Computed values

Calculations on the (11-20) NiPt surface [P-6m2, hexagonal] (9.5 Å film) with MEAM (force field) yield a surface energy per unit area of 2.03 J/m².

Calculations on the (001) OsGa3 surface [P42/mnm, tetragonal] (10.1 Å film) with SevenNet-l3i5 (machine-learned potential) yield a surface energy per unit area of 0.97 J/m².

With r2SCAN, we obtain for the (10-10) beta-Ta2N surface (13.7 Å film) (remark: doubtful: it includes the strain energy of another functional's geometry) a surface energy per unit area of 3.04 J/m².

Calculations on the (100) surface of Ga3PAs2 [Imm2] (3.9 Å film) with PBE (remark: doubtful: it includes the strain energy of another functional's geometry) yield a surface energy per unit area of 0.48 J/m².

Calculations on the (11-20) ScCdInO4 surface [R3m, rhombohedral] (8.5 Å film) with r2SCAN+D3(BJ) yield a surface energy per unit area of 1.30 J/m².

Calculations on the (110) ThSi2 surface [I41/amd, tetragonal] (7.2 Å film) with r2SCAN yield a surface energy per unit area of 0.97 J/m².

With PBE, we obtain for the (110) body-centered tetragonal Sn surface [I4/mmm, tetragonal] (10.0 Å film) (remark: doubtful) a surface energy per unit area of 0.34 J/m². As measured, Sn (I41/amd) has a mean surface energy of 0.685 J/m² (at the melting point).

Calculations on the (100) BaFe2PAs surface [I4mm, tetragonal] (7.7 Å film) with PET-OMat-S (machine-learned potential) yield a surface energy per unit area of 1.08 J/m².